First-principles data

[GGA-PBEsol] hexagonal HfMoN2 in P-6m2, hexagonal: lattice constant a = 2.927 Å, lattice constant c = 5.769 Å, density = 11.73 g/cm³, mean distance to the nearest neighbour = 2.189 Å, shortest distance from Hf to its first shell of neighbours = 2.291 Å, longest distance from Hf to its first shell of neighbours = 2.291 Å